Computed values

* CaRh₂Si₂ (space group I4/mmm): r²SCAN highest vibration at Γ, without the longitudinal shift 413 cm⁻¹, lowest optical vibration 172 cm⁻¹, root-mean-square frequency of the vibrations 260 cm⁻¹
* Nb₃TeI₇ (space group P6₃mc): r2SCAN+rVV10 formation energy -0.7 eV/atom
* Sc₂MoO₆ (space group P312): an independent-particle absorption spectrum (r2SCAN+rVV10, shifted to HSE06's gap) birefringence at 589 nm 0.069, refractive index at 589 nm 2.47, computed height of the onset of absorption above the band gap 0.00 eV
* PdZrTe₄ (space group Pc): r²SCAN computed band gap 0.0 eV
* MgIr₂Ga (space group Fm-3m): r²SCAN volume 14 Å³/atom
* RhAsS (space group P2₁3): G₀W₀@r2SCAN least direct gap by G0W0 from r2SCAN 2.17 eV, excess of the least direct gap over the band gap by G0W0 from r2SCAN 0.30 eV
* K₆CaTeSe₃ (space group P6₃mc): r2SCAN+rVV10 net magnetic moment 0.0 μB/atom
* cubic zirconium vanadate (space group Pa-3): r²SCAN volume 18 Å³/atom
* Li₂PdPt (space group Pnma), pair: Pd Pt: PET-MAD, in a cluster expansion on structures that the potential relaxed and DFT didn't share of antisites at 1000 K by a learned potential's cluster expansion 50 %, ordering energy by a learned potential's cluster expansion 2 meV per atom
* InOI (indium oxyiodide) (space group Pca2₁): r²SCAN hole mass in the heaviest direction 17.35 mₑ, holes' distance to the next band at their edge 0.30 eV, electrons' least distance to the next band, among the states near their edge 1.87 eV, holes' least distance to the next band, among the states near their edge 0.20 eV, distance from the electrons' edge to the other spin's 0.00 eV, distance from the holes' edge to the other spin's 0.00 eV
* BaGa₂Te₄ (space group Cccm): r2SCAN+rVV10 computed band gap 0.8 eV
* LaAcF₆ (space group Pm-3): r²SCAN (remark: without LO-TO splitting) highest zone-center phonon frequency 512 cm-1